[PBEsol] CoHf, (110) film, about 9 Å thick, with Sn for the outermost Hf: work function = 4.57 eV